tetragonal BeZnTe2 in P-4m2 by r2SCAN+rVV10 -> field gradient Vzz (Zn) -1.15 ×10²¹ V/m², field gradient's asymmetry (Zn) 0.00, quadrupole coupling size (Zn) 3.40 MHz, highest NQR line (Zn) 1.02 MHz, field gradient Vzz (Be) 0.063 ×10²¹ V/m², field gradient's asymmetry (Be) 0.00
LaSe2S in Cmcm by r2SCAN+rVV10 -> field gradient Vzz (La) 3.94 ×10²¹ V/m², field gradient's asymmetry (La) 0.07, quadrupole coupling size (La) 19.6 MHz, highest NQR line (La) 4.20 MHz, field gradient Vzz (S) -1.59 ×10²¹ V/m², field gradient's asymmetry (S) 0.07
Eu3Gd(PO4)4 in Cm by r2SCAN -> field gradient Vzz (Gd) -8.59 ×10²¹ V/m², field gradient's asymmetry (Gd) 0.02, quadrupole coupling size (Gd) 264 MHz, highest NQR line (Gd) 132 MHz
Sr2MnTaO6 in I4/mmm by r2SCAN+U -> field gradient Vzz (Sr) 1.20 ×10²¹ V/m², field gradient's asymmetry (Sr) 0.00, quadrupole coupling size (Sr) 8.86 MHz, highest NQR line (Sr) 1.48 MHz, field gradient Vzz (Mn) -4.40 ×10²¹ V/m², field gradient's asymmetry (Mn) 0.00